NaAl4W3Re4O27 (space group P21), wavelength: 633, thickness: 10; r2SCAN meta-GGA; ΔR between polarizations at 633 nm 72 points; mean absorption cross section per unit volume of a small sphere in water at wavelengths from 400 to 700 nm 2.7 μm² per μm³; mean absorption cross section per unit volume of a small sphere in water at wavelengths from 700 to 1350 nm 43.3 μm² per μm³; mean imaginary relative permittivity ε″ due to interband transitions in the 800–2500 nm range 8.9
HgZnBe2Te4 (space group Pmm2), carriers: both; HSE06 with spin-orbit coupling where it matters, averaged at 300 K, over all directions; HSE06 mean hole effective mass m_h* 0.35 m_e